Calculated properties

CoTe in P6₃/mmc | r²SCAN | net spin moment: 0.00 μ_B/atom
SrAg3Ga2 in C2/m | r²SCAN | atomic volume: 21.4 Å3/atom